Task: estimate the optB88-vdW//rev-vdW-DF2 result for an adlayer of TiCp on Si/Ti-terminated C54-TiSi2(131) (axes a < b < c) (1.11 nm² cell) (remark: not checked against measurements).
Answer: E_f per adsorbate at 0.9 nm⁻² (average, referenced to Ti(s), CH4(g) and H2(g)) 3.39 eV, E_f per adsorbate at 1.8 nm⁻² (average, referenced to Ti(s), CH4(g) and H2(g)) 3.35 eV, E_f per adsorbate at 2.7 nm⁻² (average, referenced to Ti(s), CH4(g) and H2(g)) 3.32 eV, E_f per adsorbate at 3.6 nm⁻² (average, referenced to Ti(s), CH4(g) and H2(g)) 3.57 eV and E_f per adsorbate at 4.5 nm⁻² (average, referenced to Ti(s), CH4(g) and H2(g)) 4.03 eV

Q: What does RPBE//rev-vdW-DF2 give for an adlayer of atomic Ir on Si-terminated IrSi(011) (axes b < a < c) (1.57 nm² cell) (remark: not checked against measurements)?
A: The E_f per adsorbate at 0.6 nm⁻² (average, referenced to bulk Ir) is 1.08 eV, the E_f per adsorbate at 17.8 nm⁻² (average, referenced to bulk Ir) is 0.43 eV and the E_f per adsorbate at 19.1 nm⁻² (average, referenced to bulk Ir) is 0.44 eV.

Q: What does RPBE//rev-vdW-DF2 give for an adlayer of NH2 on Rh(211) (1.07 nm² cell)?
A: The average formation energy per adsorbate with respect to NH3 and H2 gases, 0.9 adsorbates/nm² is -0.52 eV, the average formation energy per adsorbate with respect to NH3 and H2 gases, 3.7 adsorbates/nm² is -0.33 eV, the average formation energy per adsorbate with respect to NH3 and H2 gases, 5.6 adsorbates/nm² is -0.15 eV, the average formation energy per adsorbate with respect to NH3 and H2 gases, 7.5 adsorbates/nm² is 0.02 eV, the average formation energy per adsorbate with respect to NH3 and H2 gases, 9.4 adsorbates/nm² is 0.19 eV and the average formation energy per adsorbate with respect to NH3 and H2 gases, 11.2 adsorbates/nm² is 0.40 eV.

Q: What does RPBE//rev-vdW-DF2 give for (CH3)3CN overlayer on Mo(111) (1.55 nm² cell) (remark: not checked against measurements; a forced packing, past saturation)?
A: The average formation energy ΔE_form per adsorbed species at 5.8 adsorbates/nm², with gaseous CH4, NH3 and H2 as references is 5.80 eV.

Task: estimate the rev-vdW-DF2 result for HCOO overlayer on Ru(10-15) (1.35 nm² cell) (remark: lies above a mixture of thinner and denser layers in rev-vdW-DF2).
Answer: average formation energy ΔE_form per adsorbed species at 8.1 adsorbates/nm², with gaseous H2O, CH4 and H2 as references 0.84 eV

Task: estimate the rev-vdW-DF2 result for an adsorbate layer of OH on NbSi2(10-12) with Si termination (1.53 nm² cell) (remark: not checked against measurements).
Answer: average formation energy per adsorbate with respect to H2O and H2 gases, 0.7 adsorbates/nm² -1.25 eV, average formation energy per adsorbate with respect to H2O and H2 gases, 2.0 adsorbates/nm² -1.25 eV and average formation energy per adsorbate with respect to H2O and H2 gases, 3.9 adsorbates/nm² -1.16 eV

Q: What does r2SCAN+rVV10//rev-vdW-DF2 give for an adlayer of dmap on Al-terminated θ-CuAl2(001) (1.83 nm² cell, dmap: 1-dimethylamino-2-propoxide) (remark: not checked against measurements; the surface itself rearranges; at best metastable in rev-vdW-DF2; may be far too high, as forms that rebuild the surface were set aside)?
A: The E_form per adsorbate (average), coverage 5.5 nm⁻², gas-phase references CH4, H2O, NH3 and H2 is 4.75 eV.

Task: estimate the rev-vdW-DF2 result for layer of F adatoms on the (100) surface of CoSi with mixed Co-Si termination (1.17 nm² cell) (remark: not checked against measurements; the surface itself rearranges; at best metastable in rev-vdW-DF2).
Answer: mean energy of formation per adsorbate from F2(g) at 7.7 per nm² -3.50 eV

Q: What does optB88-vdW//rev-vdW-DF2 give for Al(CH3) overlayer on Pt(111) (1.29 nm² cell) (remark: not checked against measurements)?
A: The E_f per adsorbate at 0.8 nm⁻² (average, referenced to Al(s), CH4(g) and H2(g)) is -2.12 eV, the E_f per adsorbate at 3.1 nm⁻² (average, referenced to Al(s), CH4(g) and H2(g)) is -2.07 eV, the E_f per adsorbate at 4.7 nm⁻² (average, referenced to Al(s), CH4(g) and H2(g)) is -2.03 eV, the E_f per adsorbate at 6.2 nm⁻² (average, referenced to Al(s), CH4(g) and H2(g)) is -1.98 eV, the E_f per adsorbate at 7.8 nm⁻² (average, referenced to Al(s), CH4(g) and H2(g)) is -1.82 eV and the E_f per adsorbate at 8.6 nm⁻² (average, referenced to Al(s), CH4(g) and H2(g)) is -1.71 eV.

Q: What does rev-vdW-DF2 give for a CH3O adlayer on the Si-terminated PtSi(011) surface (axes b < a < c) (1.58 nm² cell) (remark: not checked against measurements; the surface itself rearranges)?
A: The average formation energy ΔE_form per adsorbed species at 5.7 adsorbates/nm², with gaseous CH4, H2O and H2 as references is -0.37 eV and the average formation energy ΔE_form per adsorbed species at 6.3 adsorbates/nm², with gaseous CH4, H2O and H2 as references is -0.24 eV.

Q: What does RPBE//rev-vdW-DF2 give for atomic C adlayer on Si-terminated Mo3Si(110) (1.35 nm² cell) (remark: not checked against measurements)?
A: The average formation energy per adsorbate with respect to CH4 and H2 gases, 0.7 adsorbates/nm² is 2.74 eV.

Task: estimate the r2SCAN+rVV10//rev-vdW-DF2 result for an adlayer of Cp on Si-terminated NiSi2(111) (1.15 nm² cell) (remark: not checked against measurements).
Answer: average formation energy per adsorbate with respect to CH4 and H2 gases, 0.9 adsorbates/nm² 5.86 eV, average formation energy per adsorbate with respect to CH4 and H2 gases, 1.7 adsorbates/nm² 5.92 eV, average formation energy per adsorbate with respect to CH4 and H2 gases, 2.6 adsorbates/nm² 6.08 eV, average formation energy per adsorbate with respect to CH4 and H2 gases, 3.5 adsorbates/nm² 6.16 eV, average formation energy per adsorbate with respect to CH4 and H2 gases, 4.3 adsorbates/nm² 6.35 eV and average formation energy per adsorbate with respect to CH4 and H2 gases, 5.2 adsorbates/nm² 6.48 eV

Task: estimate the optB88-vdW//rev-vdW-DF2 result for a layer of O adatoms on the N-terminated ε-TaN(10-11) surface (1.12 nm² cell) (remark: not checked against measurements; the surface itself rearranges).
Answer: mean energy of formation per adsorbate from O2(g) at 7.1 per nm² -4.09 eV and mean energy of formation per adsorbate from O2(g) at 10.7 per nm² -3.69 eV

Task: estimate the RPBE//rev-vdW-DF2 result for an adlayer of NH on Al-terminated Al3Ti(110) (1.4 nm² cell) (remark: not checked against measurements; the surface itself rearranges; at best metastable in rev-vdW-DF2; may be far too high, as forms that rebuild the surface were set aside).
Answer: average formation energy per adsorbate with respect to NH3 and H2 gases, 15.0 adsorbates/nm² -0.18 eV

Q: What does r2SCAN+rVV10//rev-vdW-DF2 give for an adlayer of Al(CH3) on Al/Rh-terminated RhAl(110) (1.01 nm² cell) (remark: not checked against measurements; at best metastable in rev-vdW-DF2; a forced packing, past saturation)?
A: The E_f per adsorbate at 10.9 nm⁻² (average, referenced to Al(s), CH4(g) and H2(g)) is -0.01 eV and the E_f per adsorbate at 11.9 nm⁻² (average, referenced to Al(s), CH4(g) and H2(g)) is 0.33 eV.

Q: What does rev-vdW-DF2 give for layer of N adatoms on the (111) surface of NiSi with mixed Ni-Si termination (1.16 nm² cell) (remark: not checked against measurements; the surface itself rearranges; lies above a mixture of thinner and denser layers in rev-vdW-DF2)?
A: The mean energy of formation per adsorbate from N2(g) at 8.6 per nm² is -0.62 eV and the mean energy of formation per adsorbate from N2(g) at 12.1 per nm² is -0.53 eV.